DFT results

Formula; Case; Functional; Remark; Log10 of the rate constant of the reaction from the adsorbed state in s⁻¹ (250 °C)
hydroxylated m-HfO2(-111) (2.3 terminal OH/nm², 2.3 bridging OH/nm²); reaction OH* + BuSH → SBu* + H2O (BuSH = butanethiol), 1.31 nm² surface unit cell, gas-phase pressure of 10 Pa; transition-state theory on HSE06-D3(BJ)//r2SCAN+rVV10; "r2SCAN+rVV10 missed its lab check on sticking probabilities; a lower path may exist; with estimated vibrations"; 9.6
Si0.5Ge0.5(100) with Si–Ge dimers each carrying OH on the Si and H on the Ge, the OH alternating sides along the row; reaction Ge-H* + MoO2Cl2 → Ge-(MoO2Cl2·H)*, 1.22 nm² surface unit cell, gas-phase pressure of 10 Pa; transition-state theory on rev-vdW-DF2//r2SCAN+rVV10; "this method missed its lab check on sticking probabilities; a lower, reacted state exists; one random arrangement of the alloy; with estimated vibrations"; 7.7